formula; space group; method; remark; formation energy per atom [eV per atom]
FeCoNi2B2; Fmm2, #42; LDA; doubtful: it includes the strain energy of another functional's geometry; -0.3
AuBiO2; P4mm, #99; PBE+D3(BJ); -; -0.3